DFT (PBE) gives a thin (100)-oriented layer of InAg (slab thickness of about 7 Å, surface indexed in the ordered cell) a work function of 4.1 eV.
DFT (PBEsol) gives the (100) surface of PtNi3Al4 (Cmmm) (14.6 Å film) a work function of 4.4 eV.
DFT (PBE) predicts that a (1 0 0)-oriented surface of Bi2TiZr2Mg (Immm, #71) (film 8.3 angstroms in thickness) has a work function of 3.8 eV.
rev-vdW-DF2 predicts that a 2D form of SnCuO2 (P4mm, #99) (2-layer) (remark: doubtful) has a work function of 5.3 eV.
DFT-LDA predicts that the (0001) surface of Fe3Sn (P63/mmc) (8.5 Å film) has a work function of 4.8 eV.
r2SCAN meta-GGA predicts that a thin (001)-oriented layer of Cu5Au (approximately 13 Å thick, {111} in cubic notation, with magnesium replacing the outermost copper) has a work function of 3.7 eV.
DFT (PBE) predicts that a (1 1 1)-oriented surface of Cu3Au-type Ag3Au (film 4.8 angstroms in thickness) has a work function of 4.8 eV.
DFT (PBEsol) gives a (1 0 0)-oriented surface of Sn3Si2CGe4 (Imm2, #44) (film 8.0 angstroms in thickness) a work function of 4.5 eV.
PBE+D3(BJ) gives a 2D form of NbSSe (P-3m1, #164) (4-layer) a work function of 5.6 eV.
DFT (PBE) gives a 2D form of NiFeS2 a work function of 4.7 eV.
DFT (PBEsol) predicts that a (0 1 0)-oriented surface of ordered Hf0.5Ti0.5Ge (P2_1/m, #11) (film 7.6 angstroms in thickness) has a work function of 3.8 eV.
DFT-LDA gives a 2D form of TaBiS2Se2 (Cm, #8) (2-layer) a work function of 5.8 eV.